{"formula": "(11-20) InGaPSb surface", "sg": "P3m1, #156", "case": "6.3 Å thick film", "xc": "r2SCAN", "E_vac − E_VBM [eV]": 5.1}
{"formula": "SrPtAl₃", "sg": "Fmm2, #42", "xc": "PBEsol", "density of states N(E) averaged over approximately E_F ± 0.4 eV [states/eV per atom]": 0.473, "G_Hill [GPa]": 37.70, "Young's modulus (Voigt–Reuss–Hill average) [GPa]": 97.84, "ν_VRH": 0.298, "longitudinal wave velocity of the polycrystalline aggregate [km s⁻¹]": 4.706, "isotropic aggregate V_S [km s⁻¹]": 2.527}